Simulation summary

Crystal  Symmetry  Case  Method  Volume [A^3/atom]
La2YRu3Si6  C2/m  -  PET-OMat-S (machine-learned potential)  18.9
Ba2PdRh  R3m, rhombohedral  uniaxial strain ∥ [1-100]: +1.5%  PBEsol  35.9